DFT results

r2SCAN predicts that the neutral S vacancy (V<sub>S</sub>) (site 2 of 2) in rhombohedral CS<sub>4</sub>Sc<sub>8</sub> (No. 166) (26-atom simulation cell) has a mean radial shift ⟨Δr⟩ of the defect's first neighbours (negative if inward) of -0.051 Å and a maximum host-atom displacement of 0.081 Å.